Calculations on tetragonal platinum gallium silicide PtGaSi [P4/nmm] with DFT-LDA yield a mean density of states in a window of roughly ±0.4 eV centred on EF of 0.324 states/eV per atom.
Calculations on trigonal intermetallic Au2In3 [P-3m1] with v2-sregTM yield a mean density of states in a window of roughly ±0.4 eV centred on EF of 0.371 states/eV per atom.
Calculations on orthorhombic FePtMn2Co2Ni2 [Amm2] (superlattice period 1 + 1) with TM yield a mean density of states in a window of roughly ±0.4 eV centred on EF of 1.218 states/eV per atom, a spin polarization P close to the Fermi level of 5.08 % and a maximum local spin moment of 2.957 μB.
With OFR2, we obtain for tetragonal SmBiO2Br2 [P4mm] (superlattice period 1 + 1) (remark: doubtful: the average over energy may be far from the value at the Fermi level itself, and can even change the other way) a mean density of states in a window of roughly ±0.4 eV centred on EF of 0.781 states/eV per atom.
With hybrid DFT (HSE06), we obtain for tetragonal strontium gold phosphide SrAuP [I-4m2] a mean density of states in a window of roughly ±0.4 eV centred on EF of 0.113 states/eV per atom.
With DFT-LDA, we obtain for tetragonal intermetallic FeCoNi2 [P4/mmm] a mean density of states in a window of roughly ±0.4 eV centred on EF of 0.999 states/eV per atom, a spin polarization P close to the Fermi level of -35.19 % and a maximum local spin moment of 2.596 μB.
Calculations on Mg4CoCu3 [P4/mmm] with hybrid DFT (HSE06) yield a mean density of states in a window of roughly ±0.4 eV centred on EF of 0.285 states/eV per atom, a spin polarization P close to the Fermi level of -7.91 % and a maximum local spin moment of 1.843 μB.
Calculations on tetragonal intermetallic CuAgCd10 [P4/mmm] (superlattice period 1 + 1) with EV93 yield a mean density of states in a window of roughly ±0.4 eV centred on EF of 0.358 states/eV per atom.
With r2SCAN+rVV10, we obtain for monoclinic Sc4Mn4Si3Ge [Pm] a mean density of states in a window of roughly ±0.4 eV centred on EF of 0.701 states/eV per atom, a spin polarization P close to the Fermi level of -25.45 % and a maximum local spin moment of 3.708 μB.
With optB86b-vdW, we obtain for tetragonal manganese iron cobalt germanide Mn4FeCoGe2 [P-4m2] (superlattice period 1 + 1) (remark: doubtful) a mean density of states in a window of roughly ±0.4 eV centred on EF of 0.707 states/eV per atom and a maximum local spin moment of 2.482 μB.
With SCAN+rVV10, we obtain for monoclinic CuSF [C2/m] a mean density of states in a window of roughly ±0.4 eV centred on EF of 0.502 states/eV per atom.
Calculations on orthorhombic zirconium germanide ZrGe2 [Cmcm] with vdW-DF3-opt2 yield a mean density of states in a window of roughly ±0.4 eV centred on EF of 0.296 states/eV per atom.
Calculations on Ga2Al2N3P [R3m] with DFT (r2SCAN) yield a mean density of states in a window of roughly ±0.4 eV centred on EF of 0.078 states/eV per atom.
With WC, we obtain for tetragonal lanthanum cobalt silicide LaCoSi3 [I4mm] a mean density of states in a window of roughly ±0.4 eV centred on EF of 0.372 states/eV per atom.
With BLYP+SOC, we obtain for tetragonal intermetallic Ta4WRu3 [P4/mmm] a mean density of states in a window of roughly ±0.4 eV centred on EF of 0.911 states/eV per atom.
With SCAN, we obtain for tetragonal CeCoGeH [P4/nmm] a mean density of states in a window of roughly ±0.4 eV centred on EF of 2.475 states/eV per atom.
With DFT (PBEsol), we obtain for monoclinic intermetallic TaNb2In [P2/m] (superlattice period 1 + 1) a mean density of states in a window of roughly ±0.4 eV centred on EF of 0.718 states/eV per atom.
Calculations on rhombohedral Po3P2 [R-3m] with rev-vdW-DF2 (remark: doubtful) yield a mean density of states in a window of roughly ±0.4 eV centred on EF of 0.338 states/eV per atom.
With mBEEF, we obtain for Y2SiGe [Amm2] (1 + 1 superlattice) a mean density of states in a window of roughly ±0.4 eV centred on EF of 0.478 states/eV per atom.
With DFT (PBEsol), we obtain for MoIrCo2 [Ama2] a mean density of states in a window of roughly ±0.4 eV centred on EF of 0.864 states/eV per atom, a spin polarization P close to the Fermi level of 0.94 % and a maximum local spin moment of 0.594 μB.
Calculations on tetragonal intermetallic Ti8VMo [P4/n] (superlattice period 2 + 2) with DFT (r2SCAN) yield a mean density of states in a window of roughly ±0.4 eV centred on EF of 1.586 states/eV per atom.
With r2SCAN+D3(BJ), we obtain for cubic indium sulfide InS [Fm-3m] a mean density of states in a window of roughly ±0.4 eV centred on EF of 0.418 states/eV per atom.
Calculations on Hf4Co2NiPd [Pmm2] (2 + 2 superlattice) with DFT (r2SCAN) yield a mean density of states in a window of roughly ±0.4 eV centred on EF of 0.700 states/eV per atom.
Calculations on orthorhombic Ti3GeN [Cmcm] with hybrid DFT (HSE06) yield a mean density of states in a window of roughly ±0.4 eV centred on EF of 0.385 states/eV per atom.